DFT results

hexagonal Al₃AuSi₂Y₃ (P6̄2m), (101̄0)-oriented surface, 6.0 Å thin film by r2SCAN (remark: doubtful) → vacuum work function 3.0 eV
orthorhombic Ir₅Ta (Cmmm), (010)-oriented surface, 5.8 Å thin film by PBEsol → vacuum work function 5.2 eV
rhombohedral FeNi₂Pt₂ (R3m), (112̄0)-oriented surface, 8.0 Å thin film by PBEsol → vacuum work function 4.9 eV
tetragonal AlCoIrPt (P4mm), (110)-oriented surface, 5.9 Å thin film by HSE06 → vacuum work function 4.8 eV
tetragonal NbSi₂Ta₂ (P4/mbm), (100)-oriented surface, 6.7 Å thin film by r2SCAN → vacuum work function 4.5 eV
orthorhombic CuIr₂Mg₃ (Cmmm), (100)-oriented surface, 8.6 Å thin film by r2SCAN → vacuum work function 3.8 eV
Ta2MoSi2 (P4/mbm), (100) surface, 9.8 Å film by PBEsol → vacuum work function 4.5 eV
hexagonal Ca₃Ge₂In₃Ir (P6̄2m), (101̄0)-oriented surface, 19.0 Å thin film by HSE06 → vacuum work function 3.2 eV
monoclinic Ti₂W (P2₁/m), (010)-oriented surface, 8.9 Å thin film by PBEsol → vacuum work function 4.4 eV
LiNi₂Si, slab cut parallel to the (110) plane, ca. 10 Å thick, outermost lithium exchanged for cadmium by PBEsol → vacuum work function 4.4 eV
orthorhombic NiPSc (Pnma), (001)-oriented surface, 3.5 Å thin film by PBEsol → vacuum work function 2.8 eV
SrCa2Al, (110) film, about 8 Å thick (on the ordered crystal's own axes), with La for the outermost Ca by AM05 → vacuum work function 2.1 eV